First-principles data

## rhombohedral PtP2S6 (R3)
r2SCAN+rVV10 results
electron effective mass m*: 1.50 m_e

## orthorhombic MnMg3N3 (Cmcm)
r2SCAN meta-GGA results
closest Mn–N contact distance: 1.76 Å
closest Mg–N contact distance: 2.16 Å

## tetragonal Pt5HfSi (P4/mmm)
r2SCAN meta-GGA results
DOS at E_F with SOC: 0.14 per eV per atom
E_coh (SOC): 6.20 eV atom⁻¹

## Y3Ga4Al4 (Immm)
r2SCAN meta-GGA results
Bader partial charge averaged over Y sites: 1.54 e
Bader partial charge averaged over Ga sites: -1.73 e
Bader partial charge averaged over Al sites: 0.58 e

## monoclinic Ag7SeS3 (Cm)
r2SCAN meta-GGA results
ρ × λ (worst axis): 161 ×10⁻¹⁶ Ω m²

## orthorhombic In2BiTeO8 (Cmmm)
r2SCAN meta-GGA results
Bader partial charge averaged over Bi sites: 2.26 e
Bader partial charge averaged over In sites: 2.04 e
Bader partial charge averaged over Te sites: 3.43 e
Bader partial charge averaged over O sites: -1.22 e

## orthorhombic RuSc (Imma)
r2SCAN meta-GGA results
reflectance (λ = 450 nm): 52 %
reflectance (λ = 550 nm): 54 %
reflectance (λ = 633 nm): 55 %
reflectance (λ = 650 nm): 56 %

## monoclinic Tl5Br2Cl3 (C2/m)
r2SCAN+rVV10 results
mean atomic volume: 33.3 Å3/atom

## monoclinic Au4Pd3Ti2 (C2/m)
r2SCAN meta-GGA results
ρ × λ (worst axis): 30.7 ×10⁻¹⁶ Ω m²

## rhombohedral SnPbNa2F6 (R3)
r2SCAN meta-GGA results
mean Bader basin volume V_Bader of Na: 8.2 Å^3
mean Bader basin volume V_Bader of Pb: 24.3 Å^3
mean Bader basin volume V_Bader of Sn: 23.4 Å^3
mean Bader basin volume V_Bader of F: 15.8 Å^3

## monoclinic RbLaS2O8 (P2/c)
r2SCAN meta-GGA results
m_h* along b: 13 m_e
hole effective mass along [001]: 14 m_e

## trigonal ZnAg2Sc3 (P-3m1)
r2SCAN meta-GGA results
hyperbolic spectral bandwidth Δ(ħω): 0.00 eV
average imaginary part of the interband relative permittivity (800–2500 nm): 14